DFT results

According to DFT (PBE), a neutral interstitial O atom in 2H-aluminum phosphide (supercell of 48 atoms, under phosphorus-rich conditions) (remark: doubtful: it includes the strain energy of another functional's geometry) has a formation energy of -1.5 eV. According to MACE-MPA-0+D3(BJ) (machine-learned potential), ZrTi3O8 (zirconium titanium oxide) [P1] (remark: doubtful: the cells may differ in a second way, such as a distortion that only some of them made, so their differences needn't come from the stated change) has a volume of 12 Å³/atom.